Within r²SCAN, Pd1 Pt1 Si2 (P21/m) is found to have a density of states within about 0.2 eV of the Fermi level of 0.233 states/eV per atom.
The (100) surface of BaNiS2 (P4/nmm) (6.6 Å film) was studied in GGA-PBEsol, where its density of states within about 0.2 eV of the Fermi level equals 0.755 states/eV per atom.